Crystal  Case  Method  Remark  Result
5-layer stack of WS2 in AbA CaC AbA BcB CaC stacking  stacking order: bottom → top, anions: uppercase  LDA  not checked against measurements  spacing between the facing atomic planes of layers 1 and 2 (from the bottom) 2.939 Å; spacing between the facing atomic planes of layers 2 and 3 (from the bottom) 2.944 Å; spacing between the facing atomic planes of layers 3 and 4 (from the bottom) 2.943 Å; spacing between the facing atomic planes of layers 4 and 5 (from the bottom) 2.937 Å
4-layer stack of BN in Ab Bc Cb Ba stacking  stacking order: bottom → top, anions: uppercase  LDA  not checked against measurements  spacing between the facing atomic planes of layers 1 and 2 (from the bottom) 3.228 Å; spacing between the facing atomic planes of layers 2 and 3 (from the bottom) 3.254 Å; spacing between the facing atomic planes of layers 3 and 4 (from the bottom) 3.223 Å
5-layer stack of WSe2 in AbA BcB AbA BaB CbC stacking  stacking order: bottom → top, anions: uppercase  rev-vdW-DF2  not checked against measurements  spacing between the facing atomic planes of layers 1 and 2 (from the bottom) 3.185 Å; spacing between the facing atomic planes of layers 2 and 3 (from the bottom) 3.186 Å; spacing between the facing atomic planes of layers 3 and 4 (from the bottom) 3.178 Å; spacing between the facing atomic planes of layers 4 and 5 (from the bottom) 3.185 Å
a 3-layer stack of MoSe2 in AbA BcB CaC stacking  sites lettered from the bottom, anions in capitals  rev-vdW-DF2  not checked against measurements  spacing between the facing atomic planes of layers 1 and 2 (from the bottom) 3.157 Å; spacing between the facing atomic planes of layers 2 and 3 (from the bottom) 3.158 Å
a 5-layer stack of MoS2 in AbA BaB CbC BcB CbC stacking  sites lettered from the bottom, anions in capitals  r²SCAN+rVV10  -  spacing between the facing atomic planes of layers 1 and 2 (from the bottom) 3.115 Å; spacing between the facing atomic planes of layers 2 and 3 (from the bottom) 3.088 Å; spacing between the facing atomic planes of layers 3 and 4 (from the bottom) 3.108 Å; spacing between the facing atomic planes of layers 4 and 5 (from the bottom) 3.116 Å
a stack of MoSe2, WSe2 and WSe2 (bottom to top) in AbA BaB AcA stacking  sites lettered from the bottom, anions in capitals, strained to a common lattice  rev-vdW-DF2  not checked against measurements  spacing between the facing atomic planes of layers 1 and 2 (from the bottom) 3.167 Å; spacing between the facing atomic planes of layers 2 and 3 (from the bottom) 3.185 Å
6-layer stack of InSe in AbbA BccB AbbA BccB AbbA BccB stacking  stacking order: bottom → top, anions: uppercase  optB86b-vdW  not checked against measurements  spacing between the facing atomic planes of layers 1 and 2 (from the bottom) 3.012 Å; spacing between the facing atomic planes of layers 2 and 3 (from the bottom) 3.007 Å; spacing between the facing atomic planes of layers 3 and 4 (from the bottom) 3.005 Å; spacing between the facing atomic planes of layers 4 and 5 (from the bottom) 3.007 Å; spacing between the facing atomic planes of layers 5 and 6 (from the bottom) 3.014 Å
a stack of α-In2Se3 (fourfold side down), α-In2Se3 (fourfold side down) and α-In2Se3 (fourfold side up) (bottom to top) in AbBcA CbBaC AcBbA stacking  sites lettered from the bottom, anions in capitals  r²SCAN+rVV10  not checked against measurements; rough, as the gap is nearly or fully closed  spacing between the facing atomic planes of layers 1 and 2 (from the bottom) 3.099 Å; spacing between the facing atomic planes of layers 2 and 3 (from the bottom) 3.118 Å